First-principles data

hydroxylated wurtzite ZnO(10-10), with 3.0 terminal OH, 3.0 bridging OH and 3.0 H2O per nm², etch step *Zn + *OH + HF(g) + HF(g) → *Zn-F + HF(g) + H2O(g) (HF turning OH into H2O, with a second HF as the proton's relay), computational cell spanning 1.34 nm² in the surface plane by r2SCAN+rVV10 → zero-point correction to the co-adsorption energy of both molecules before reaction 0.17 eV, zero-point correction to the reaction energy (from the separated reactants to the separated products) 0.01 eV